- trigonal In₂BNP₂ (No. 156), Ge_B defect, 1 in 4: r²SCAN (remark: doubtful: it includes the strain energy of another functional's geometry) energy of substitution 0.2 eV
- triclinic TiSnPt₂Se₈ (No. 2), Cl_Se defect (site 4 of 4), 1 in 16: TM (remark: doubtful: it includes the strain energy of another functional's geometry) energy of substitution -1.0 eV